compound & case & theory & remark & stable charge across the gap of Ge [e] \\
\hline
Ge dangling bond with O_3 back-bonding and an added Cl, near the GeO$_{2}$-on-Ge(001) interface & 3.6 Å into the amorphous GeO2 from interface 2 & HISS & one site in one model; shallow levels aren't counted; a lower structure may be missing & 0.00 \\
H_i in the interfacial region of HfO$_{2}$ on Ge(001) & 1.4 Å into the amorphous HfO2 from interface 2, the lower (001) face of Ge against HfO2, bonded to 1 O at charge +1, bonded to 2 Hf at charge -1 & r2SCAN meta-GGA & one site in one model; shallow levels aren't counted & 1 \\
H_i in the interfacial region of Al$_{2}$O$_{3}$ on Ge(001) & 2.2 Å into the Ge from interface 2, the lower (001) face of Ge against Al2O3, bonded to 1 O at charge +1, bonded to 1 Ge at charge -1 & r2SCAN meta-GGA & one site in one model; shallow levels aren't counted; its depth differs with its charge & 1 \\
Ge dangling bond (backed by three Ge) with added OH near the SiO$_{2}$/Ge(001) interface & 1.0 Å into the Ge from interface 2 & r2SCAN meta-GGA & one site in one model; shallow levels aren't counted; a lower structure may be missing; its depth differs with its charge & 0.00 \\